First-principles data

According to harmonic transition-state theory on optB88-vdW//rev-vdW-DF2, the breakup of surface-bound CC(O)O into adsorbed CO2 and a C adatom on the (10-15) face of ruthenium already carrying 14.8 oxygen atoms per square nanometer (slab area 1.35 × 10⁻¹⁴ cm² per cell) (remark: the same calculation in rev-vdW-DF2 missed its lab check on clean surfaces' barriers; the layer rearranges into a higher form than its reference, and a lower one may exist; the search may have missed a lower arrangement of the layer) has a 200 °C forward rate constant, log10(k/s⁻¹) of 8.0, a 300 °C forward rate constant, log10(k/s⁻¹) of 9.1 and a 400 °C forward rate constant, log10(k/s⁻¹) of 9.8.
At the harmonic transition-state theory on RPBE//rev-vdW-DF2 level, the reaction Ir(CH2CHCH2)(CO)* → Ir(CO)* + CH2CHCH2* on Ir(100) shows a 200 °C forward rate constant, log10(k/s⁻¹) of 10.0, a 300 °C forward rate constant, log10(k/s⁻¹) of 10.6, a 400 °C forward rate constant, log10(k/s⁻¹) of 11.0 and a log10 of the reverse rate constant in s⁻¹ at 300 °C, per site at unit coverages of 9.0.
At the harmonic transition-state theory on rev-vdW-DF2 level, the reaction CH3OH* → CH3O* + H* on Mo(321) precovered with 10.8 F per nm² (1.11 nm² cell) (remark: this method missed its lab check on clean surfaces' barriers) shows a 200 °C forward rate constant, log10(k/s⁻¹) of 9.3, a 300 °C forward rate constant, log10(k/s⁻¹) of 10.1, a 400 °C forward rate constant, log10(k/s⁻¹) of 10.6 and a log10 of the reverse rate constant in s⁻¹ at 300 °C, per site at unit coverages of 2.0.
At the harmonic transition-state theory on rev-vdW-DF2 level, the reaction Rh(acac)(CO)2* → Rh(acac)(CO)* + CO* on Rh(111) precovered with 5.1 C2H5 per nm² (1.57 nm² cell, acac: acetylacetonate) (remark: this method missed its lab check on clean surfaces' barriers; may be too fast, as any rise to the separated fragments isn't counted) shows a 200 °C forward rate constant, log10(k/s⁻¹) of 10.0, a 300 °C forward rate constant, log10(k/s⁻¹) of 10.6, a 400 °C forward rate constant, log10(k/s⁻¹) of 10.9 and a log10 γ (reaction probability per gas-phase collision with the surface, no blocking by the layer, 300 °C) of 0.0.